Computed values

compound, space group, system, method, remark, result
tetragonal AlAuTi, No. 107, "(100) facet, 8.8 Å slab", r2SCAN+rVV10, -, density of states within about 0.2 eV of the Fermi level 0.714 states/eV per atom
AuAg4, I4/m, "(110) surface, 4.5 Å film", PBEsol, -, density of states within about 0.2 eV of the Fermi level 0.246 states/eV per atom
In5Ge, -, "(010)-cut slab, with a thickness of about 8 Å", SG4, -, density of states within about 0.2 eV of the Fermi level 0.473 states/eV per atom
SnTe5, P2/m, -, r2SCAN+D3(BJ)-ATM, -, density of states within about 0.2 eV of the Fermi level 0.390 states/eV per atom
tetragonal Ga2Cu2Y, No. 129, "(100) facet, 6.1 Å slab", r2SCAN+SOC, -, density of states within about 0.2 eV of the Fermi level 0.627 states/eV per atom
tetragonal Cu8As, No. 139, -, PBEsol, -, density of states within about 0.2 eV of the Fermi level 0.321 states/eV per atom
VRu3, -, "(111) film, about 9 Å thick, with Ni for the outermost Ru", MS-B86bl, -, density of states within about 0.2 eV of the Fermi level 1.107 states/eV per atom
orthorhombic MoZrSi, No. 62, "(100) facet, 10.4 Å slab", HISS, -, density of states within about 0.2 eV of the Fermi level 0.444 states/eV per atom
hexagonal SnNiMn, No. 194, "(11-20) facet, 4.3 Å slab", HSE06, -, density of states within about 0.2 eV of the Fermi level 0.236 states/eV per atom; spin polarisation near the Fermi level 31.27 %; largest spin moment on one atom 4.293 μB
hexagonal Mn3Zr3Ge2Si, No. 189, "(10-10) facet, 17.0 Å slab", HSE06, -, density of states within about 0.2 eV of the Fermi level 0.262 states/eV per atom; spin polarisation near the Fermi level -8.06 %; largest spin moment on one atom 3.806 μB
tetragonal In2PtSc, No. 139, "(100) facet, 9.0 Å slab", LDA, doubtful, density of states within about 0.2 eV of the Fermi level 0.558 states/eV per atom
monoclinic NiPt3Ta, No. 15, -, PBEsol, -, density of states within about 0.2 eV of the Fermi level 0.882 states/eV per atom; shear modulus (Hill average) 104.8 GPa; Young's modulus (Hill average) 279.2 GPa; Poisson's ratio (Hill average) 0.332; longitudinal speed of sound in a polycrystal 4.696 km/s; transverse speed of sound in a polycrystal 2.356 km/s
Au5Cu3, P4/mmm, "(110) surface, 10.0 Å film", HSE06, -, density of states within about 0.2 eV of the Fermi level 0.195 states/eV per atom
orthorhombic GaAu4Hf, No. 65, "(100) facet, 9.8 Å slab", HSE12s, -, density of states within about 0.2 eV of the Fermi level 0.357 states/eV per atom
PtPd2Te3Se3, P3m1, -, PBEsol, -, density of states within about 0.2 eV of the Fermi level 0.452 states/eV per atom
PtIr2Ti3, -, "(101)-cut slab, approximately 11 Å in thickness, {301}-oriented in the parent tetragonal frame, nickel in place of the outermost iridium", HSE06, -, density of states within about 0.2 eV of the Fermi level 0.567 states/eV per atom